{"compound": "Rh3MgC", "space_group": "Pm-3m, #221", "method": "r2SCAN", "formation enthalpy [eV/atom]": -0.27}
{"compound": "MnCrVTi", "space_group": "P4mm, #99", "method": "r2SCAN", "formation enthalpy [eV/atom]": -0.06}
{"compound": "Y2RhAg", "space_group": "P4/mmm", "method": "r2SCAN", "formation enthalpy [eV/atom]": -0.60}
{"compound": "Zr2Gd2O7", "space_group": "P2_1/c, #14", "method": "r2SCAN", "formation enthalpy [eV/atom]": -3.67}